Calculated properties

non-crystalline InGaZnO4, Zn atom (with a share of the trapped electrons; neighbours O at 1.99, 2.04, 2.04 and 2.19 Å; nearest metal In at 2.67 Å; 2.19 Å from the defect) at an O vacancy holding one H (charge -1; as H on metal; the missing O was bonded to 2 In, 1 Ga and 1 Zn; nearest metals In at 2.1 Å, Ga at 2.1 Å, Zn at 2.2 Å, In at 2.3 Å and Zn at 3.3 Å) by r2SCAN (remark: such values missed their lab check; a learned potential made the glass; it may ionize in a larger cell; metals trap two of the electrons, and in HSE06 such forms are almost never as stable as charge +1) => quadrupole coupling C_Q of ⁶⁷Zn 9.0 MHz, field-gradient asymmetry η 0.34